Calculated properties

Task: estimate the DFT-PBEsol result for ScAuGe (P63mc).
Answer: phonon-limited resistivity at 300 K along the best direction 41.62 μΩ cm, ratio of the highest to the lowest resistivity by direction 2.84, phonon-limited resistivity at 77 K by Ziman's formula 9.92 μΩ cm, rise of the phonon-limited resistivity with temperature at 300 K 0.35 % per K, Drude lifetime of the electrons at 300 K 40.2 fs and plasma energy in PBEsol 1.51 eV

Task: estimate the r²SCAN+rVV10 result for CuCs2Cl7 (I4/mmm, no. 139).
Answer: volume 28.4 Å³ per atom

Q: What does r²SCAN+rVV10 give for AuTlBr4 (C2/c, no. 15)?
A: The density is 6.43 g/cm³, the energy above competing phases is -40 meV/atom and the cohesive energy is 2.50 eV/atom.

Q: What does DFT-r2SCAN give for Cs9Au2 (R-3)?
A: The volume is 96.4 Å³ per atom.